Computed values

With PBEsol, we obtain for Si: silicon with 1 Pt and 1 H added, structure 1fd9b8 an energy from the start of -0.51 eV.